{"formula": "clean Cu(100) single-crystal surface", "case": "ordered monolayer of the carboxylic acid C7HF5O2 (R-COOH → RCOO* + ½ H2, R = pentafluorophenyl), 2.63 molecules per nm², 1 per cell", "xc": "rev-vdW-DF2", "remark": "not checked against measurements", "reaction energy per molecule (from the uncoated surface and the gas, negative if favourable) [eV]": -1.34, "reaction energy per area (from the uncoated surface and the gas, negative if favourable) [eV/nm²]": -3.5, "work function of the uncoated surface [eV]": 4.81}